a-SiO2 with 4.1 OH/nm², etch step (*O)2SiF2 + H2O(g) → (*O)SiF2(OH) + *OH (H2O breaking the Si-O back bond; once the site has reacted with 1 HF), site with one Si atom initially bonded to two F (1.57, 1.57 Å) and two O (1.61, 1.61 Å), 1.45 nm² surface cell
functional: transition-state theory on ωB97M-V//r2SCAN+rVV10
remark: r2SCAN+rVV10 missed its lab check on barriers; a higher saddle may lie on the way; one patch of a glass that a learned potential made; one site of one small amorphous model; the surface is metastable, as it has a lower form
log10 of the gas-surface reaction rate per open site in s⁻¹ at 1 Torr and 250 °C, gas phase as the initial state: -6.8
log10 of the gas-surface reaction rate per open site in s⁻¹ at 1 Torr and 600 °C, gas phase as the initial state: -3.2
log10 of the unimolecular rate constant in s⁻¹ at 25 °C, adsorbed state to transition state: -13.5
log10 of the unimolecular rate constant in s⁻¹ at 250 °C, adsorbed state to transition state: -2.4
log10 of the unimolecular rate constant in s⁻¹ at 600 °C, adsorbed state to transition state: 3.6

Cl-terminated Si(001)-2×1 (except at the reaction site), reaction PCl3(g) → PCl2* + Cl* (dissociative adsorption) at the two atoms of one dimer (bare Si and bare Si), lateral cell size 2.36 nm²
functional: transition-state theory on HSE06-D3(BJ)//r2SCAN+rVV10
remark: r2SCAN+rVV10 missed its lab check on barriers
common logarithm of the reaction rate in s⁻¹ per open site under 1 Torr of reactant gas at 1000 °C: 4.4
common logarithm of the rate coefficient in s⁻¹ for reaction from the adsorbed state at T = 400 °C: 11.4
common logarithm of the rate coefficient in s⁻¹ for reaction from the adsorbed state at T = 600 °C: 11.9
common logarithm of the rate coefficient in s⁻¹ for reaction from the adsorbed state at T = 800 °C: 12.1
common logarithm of the rate coefficient in s⁻¹ for reaction from the adsorbed state at T = 1000 °C: 12.3

clean Si0.5Ge0.5(001)-2×1, reaction GeH4(g) → GeH3* + H* (dissociative adsorption) at the two atoms of one dimer (bare Si and bare Si), 2.46 nm² cell
functional: transition-state theory on rev-vdW-DF2//r2SCAN+rVV10
remark: r2SCAN+rVV10 missed its lab check on barriers; one random arrangement of the alloy
common logarithm of the barrier-crossing frequency per free site, in s⁻¹, from the gas at 1 Torr and 400 °C: 2.0
common logarithm of the barrier-crossing frequency per free site, in s⁻¹, from the gas at 1 Torr and 600 °C: 2.2
common logarithm of the barrier-crossing frequency per free site, in s⁻¹, from the gas at 1 Torr and 800 °C: 2.4
common logarithm of the barrier-crossing frequency per free site, in s⁻¹, from the gas at 1 Torr and 1000 °C: 2.6
log10 of the rate coefficient in s⁻¹ for crossing the barrier out of the adsorbed state at 400 °C: 9.4
log10 of the rate coefficient in s⁻¹ for crossing the barrier out of the adsorbed state at 600 °C: 10.0